Calculated properties

compound & symmetry & method & result \\
\hline
Cs$_{2}$GeOSeS & C2/m, #12 & r2SCAN+rVV10 & nearest neighbours (Ge–O) 1.85 Å; nearest neighbours (Ge–S) 2.16 Å; nearest neighbours (Ge–Se) 2.29 Å; nearest neighbours (Cs–S) 3.42 Å \\
ZnPSeS$_{2}$ & C2/m, #12 & r2SCAN+rVV10 & elastic constant (C46) -3.2 GPa \\